Simulation summary

Compound, Space group, System, Theory, Result
In2TaNbO8, P2, -, HSE06 hybrid DFT, volume 12.1 Å³ per atom
orthorhombic zinc silicon nitride, -, "Mn at the Si position (MnSi), 1/8 substitution", r²SCAN+rVV10, calculated gap between filled and empty levels 0.578 eV
intermetallic MgMo4Ir5, No. 123, "(101) surface plane, 11.0-Å-thick slab", HISS, work function 4.26 eV
intermetallic Co3Ni2, No. 166, "(0001) surface plane, 10.0-Å-thick slab", N12, density of states within about 0.2 eV of the Fermi level 1.260 states/eV per atom; spin polarisation near the Fermi level -77.22 %; largest spin moment on one atom 1.624 μB